Simulation summary

* a-SiO₂ with F at an areal density of 4.1 × 10¹⁴ cm⁻², etch step (*O)2SiF2 + HF(g) + HF(g) → (*O)SiF3 + *OH + HF(g) (HF breaking the Si-O back bond, with a second HF as the proton's relay), Si site with initial bond lengths Si-F 1.56, 1.58 Å and Si-O 1.60, 1.61 Å, breaking the 1.61 Å bond, 1.45 nm² cell: transition-state theory on HSE06-D3(BJ)//r2SCAN+rVV10 with a ωB97M-V cluster correction (remark: r2SCAN+rVV10 missed its lab check on barriers; a lower adsorbed state, with the proton already passed, may exist; one patch of a glass that a learned potential made; one site of one small amorphous model; the surface is metastable, as it has a lower form) log10 k (k in s⁻¹, reaction from the adsorbed state, 25 °C) 0.1, log10 k (k in s⁻¹, reaction from the adsorbed state, 250 °C) 5.0, log10 k (k in s⁻¹, reaction from the adsorbed state, 600 °C) 7.6